Compound, Case, Functional, Remark, log10 of the rate constant of the forward reaction in s⁻¹ at 200 °C, log10 of the rate constant of the forward reaction in s⁻¹ at 300 °C, log10 of the rate constant of the forward reaction in s⁻¹ at 400 °C
elementary step (CH₃)₂NNH₂* → CH₃N(CH₂)NH₂* + H* on CH₃-covered Ru(0001) with 5.9 preadsorbed CH₃ per nm², 1.02 nm² cell, harmonic transition-state theory on r2SCAN+rVV10//rev-vdW-DF2, "the same calculation in rev-vdW-DF2 missed its lab check on clean surfaces' barriers; may be too fast, as any rise to the separated fragments isn't counted", 8.8, 9.3, 9.7